DFT results

Q: What does RPBE//rev-vdW-DF2 give for Al(CH3CH(CH2)CH3)(acac) adsorbed on Al/Sc-terminated Al3Sc(111) (acac: acetylacetonate) (remark: the same calculation in rev-vdW-DF2 missed its lab check)?
A: The formation energy (against Al(s), CH4(g), H2O(g) and H2(g)) is 8.20 eV.

Task: estimate the ωB97M-V//ωB97X-D3(BJ) result for the gas-phase ion-pair formation e⁻ + HfEt(NMe2)3 → HfEt(NMe2)2⁺ (rearranged) + NMe2⁻ + e⁻ (remark: not checked against measurements).
Answer: thermochemical threshold energy at 0 K 9.07 eV